cubic NaCl (100)/cubic FeSi (100) by r²SCAN+rVV10 => work of separation 0.464 J/m², shortest distance across 2.49 Å, interface dipole -1.59 eV
MoTe3O12 [P-1] by r²SCAN => electronic permittivity by r2SCAN 5.43
Pb/AlGaAs2 (001) stack by r²SCAN => interface energy 0.590 J/m²
A15 trichromium silicide by r²SCAN => largest atomic moment 1.01 μB, magnetisation 0.00 T, size of the spin polarisation at Fermi level 0.00 %, lead of parallel spins over the best other order -8 meV per magnetic atom